bare Ru(0001), reaction HfCp(NMe2)3 → C11H22HfN3* + H* (by C-H scission; HfCp(NMe2)3 = (cyclopentadienyl)tris(dimethylamido)hafnium) at a full inhibitor layer of acetic acid (bound by AcOH → C2H3O2* + ½ H2; 7.6 per nm²), less one molecule per cell,, 1.57 nm² cell by r²SCAN+rVV10 => Bader charge of the reacting Ru atom at the transition state 0.07 e, Bader charge of the reacting C atom at the transition state 0.62 e, Bader charge of the reacting H atom at the transition state -0.19 e